* bixbyite In2O3 [Ia-3, no. 206], Mg_In-Ti_In pair, charge +1, spin 1/2, on the In site with 6 O at a mean 2.18 Å and the In site with 6 O at a mean 2.19 Å, about C1 symmetry, nucleus: In with 6 O at 2.12 to 2.36 Å, 2.36 Å from the atom with the most spin: r2SCAN on HSE06 geometries (remark: a lower, rearranged state exists; the isotropic part lacks core polarization) isotropic ¹¹⁵In hyperfine coupling a -27.6 MHz, axial ¹¹⁵In hyperfine coupling b (A∥ = a + 2b) -1.43 MHz